DFT results

With DFT (r2SCAN), we obtain for Pb3SeTe2 in P-3m1 a volume per atom of 33 Å³/atom.

Calculations on TaSn4S10 in P-3m1 with rev-vdW-DF2 yield a volume per atom of 22 Å³/atom.

With DFT (r2SCAN), we obtain for ScCd2LiTe4 in I-42m a volume per atom of 34 Å³/atom.

With DFT-PBEsol, we obtain for Ni5Co in P2/m (+0.5% biaxial strain in the (100) plane) a volume per atom of 10 Å³/atom.